RPA@r2SCAN run on Al3WTi2 in Cmmm, no. 65 finished: formation energy = -0.3 eV/atom
r2SCAN+D3(BJ) run on C16H4Cl4N4 in P-1, no. 2 finished: formation energy = 0.1 eV/atom
HSE run on YNi2P2 in Fddd finished: formation energy = -1.0 eV/atom
r²SCAN run on Al2AuPd in P-3m1, no. 164 finished: formation energy = -0.5 eV/atom
rev-vdW-DF2 run on Mo3VS8 in Imm2 finished: formation energy = -1.0 eV/atom
PET-MAD-S 1.6 (machine-learned potential) run on CuCsSe in P6_3/mmc, no. 194 finished: formation energy = -0.8 eV/atom
DFT-LDA run on molybdenum monophosphide in P6_3/mmc, no. 194 (remark: doubtful: it includes the strain energy of another functional's geometry) finished: formation energy = -0.7 eV/atom
SCAN+rVV10 run on BaKP in F-43m, no. 216 finished: formation energy = -0.9 eV/atom